Calculated properties

When a freestanding (111)-oriented nonpolar Pbcn ZrO<sub>2</sub> thin film with a thickness of 5 cation layers (5.0 x 5.6 x 5.2 Å reference cell for hkl, uncovered surfaces) is calculated with one-shot HSE06 on r2SCAN+rVV10 orbitals and geometries (remark: this method missed its lab check; the Pbcn crystal isn't quite a minimum; it may have no barrier to the lower form; only metastable; the k-mesh can miss a band edge), the ionization energy from the bulk VBM averaged over both surfaces is 8.28 eV.
When a substrate-free HfO<sub>2</sub> film 2 cation layers thick, cut parallel to the (110) plane of the tetragonal P42/nmc crystal (pristine surface, fixed symmetry, indexed using lattice parameters 3.6, 3.6 and 5.2 Å) is calculated with r2SCAN+rVV10 (remark: the same calculation in HSE06 missed its lab check; keeps its phase only while its symmetry is held; the k-mesh can miss a band edge), the ionization energy from the bulk VBM averaged over both surfaces is 7.67 eV.
When a free-standing (100) slab of antipolar orthorhombic (Pbca) Hf<sub>0.5</sub>Zr<sub>0.5</sub>O<sub>2</sub> with 2 cation layers (orientation given in the axes of a 10.0 × 5.2 × 5.1 Å cell, Hf planes alternating with Zr planes, both faces clean) is calculated with HSE06 on r2SCAN+rVV10 geometries (remark: this method missed its lab check; the k-mesh can miss a band edge), the ionization energy from the bulk VBM averaged over both surfaces is 8.15 eV.